Calculated properties

* Cmcm ZrGe2(010) on Pm-3m VRh3(100): r2SCAN+rVV10 work of separation 5.42 J/m², shortest distance across 2.49 Å, contact potential -0.73 eV
* Pmn21 Cu2MgSiS4(110) on R-3m La2GeI2(0001): r2SCAN+rVV10 with HSE06 band edges valence offset (film less substrate) -0.16 eV, conduction offset (film less substrate) 2.31 eV
* crystalline TiN/HfSiO₄ interface: r²SCAN (remark: a learned potential made the glass; this method failed its lab check) effective work function 3.816 eV
* Ca₂GeO₄(010) covered by TaN(112̄0) [P6̄m2]: r2SCAN+rVV10 (remark: this method failed a lab check: work of separation) work of separation 2.01 J/m²